1. nitrogen on the oxygen site with added fluorine near the interface of a-Al<sub>2</sub>O<sub>3</sub> on a-InGaZnO<sub>4</sub>, 0.2 Å into the amorphous InGaZnO4 from interface 1: r2SCAN meta-GGA (remark: one site in one model; a metastable level in HSE06; the glass itself may hold the carrier; includes a wider rearrangement of the stack; its depth differs with its charge; the same calculation in HSE06 missed its lab check) thermodynamic transition level ε(+3/+2) relative to the valence band maximum of amorphous InGaZnO<sub>4</sub> 1.38 eV
2. missing O atom near the interface of amorphous SiO<sub>2</sub> with amorphous InGaZnO<sub>4</sub>, atomistic model 2, 3.4 Å into the amorphous InGaZnO4 from interface 2, at a site bonded to 1 Ga + 1 In + 1 Zn: TASK (remark: one site in one model; includes a wider rearrangement of the stack; a lower structure may be missing; the same calculation in HSE06 missed its lab check) thermodynamic transition level ε(+2/0) relative to the valence band maximum of amorphous InGaZnO<sub>4</sub> 1.36 eV